With DFT (PBEsol), we obtain for TaNiCu$_{2}$ [Pmmn] a density of states N(E) averaged over approximately E$_{F}$ ± 0.2 eV of 0.551 states/eV per atom.

With DFT (PBEsol), we obtain for CrPt$_{4}$Ni$_{3}$ [I4/mmm] (under uniaxial strain of -1.2% in the [001] direction) a density of states N(E) averaged over approximately E$_{F}$ ± 0.2 eV of 1.431 states/eV per atom, a spin polarization near the Fermi level of -0.28 %, a largest atomic spin magnetic moment of 2.101 μ_B, an E$_{MCA}$ (positive: easy axis, negative: easy plane) of -0.293 meV/atom, a K$_{MCA}$ (> 0 for an easy axis) of -3.631 MJ/m³ and a μ$_{orb}$ of the most magnetic element of 0.075 μ_B.